Q: What does PBEsol give for ordered KI₀.₇₅Cl₀.₂₅ in Pm3̄m?
A: The E_f is -1.69 eV atom⁻¹.

Task: estimate the optB88-vdW result for PtTa2Te3Se3 in Cm (remark: doubtful: it includes the strain energy of another functional's geometry).
Answer: E_f -0.50 eV atom⁻¹

Task: estimate the r²SCAN+SOC result for Sr2PdAg3Sb4 in P-4m2.
Answer: E_f -0.54 eV atom⁻¹

Q: What does PBEsol give for HfMoSi₄ (hafnium molybdenum silicide) in P4/mmm?
A: The E_f is -0.52 eV atom⁻¹.

Q: What does LDA give for YAg2Al in Fm-3m (remark: doubtful: it includes the strain energy of another functional's geometry)?
A: The E_f is -0.38 eV atom⁻¹.

Task: estimate the vdW-DF3-opt2 result for the Pd-In compound PdIn₂ in Fddd (remark: doubtful: it includes the strain energy of another functional's geometry).
Answer: E_f -0.39 eV atom⁻¹

Task: estimate the r²SCAN+SOC result for the Hf-Zr-Ti-Sn compound HfZr₂Ti₃Sn₃ in Amm2.
Answer: E_f -0.47 eV atom⁻¹

Q: What does SevenNet-0 (machine-learned potential) give for the Hf-Ti-Pd compound HfTiPd in Pnma?
A: The E_f is -0.49 eV atom⁻¹.

Task: estimate the rVV10 result for In2Sb2Se3Te3 in C2/m.
Answer: E_f -0.24 eV atom⁻¹

Task: estimate the SevenNet-0 (machine-learned potential) result for the Cr-Co compound CrCo₃ in I4/mmm.
Answer: E_f -0.01 eV atom⁻¹

Q: What does LDA give for HfWO₅ (hafnium tungsten oxide) in Pm?
A: The E_f is -2.97 eV atom⁻¹.

Task: estimate the r2SCAN result for the La-Y-Mn-Sn compound LaY₂Mn₄Sn₄ in Immm.
Answer: E_f -0.52 eV atom⁻¹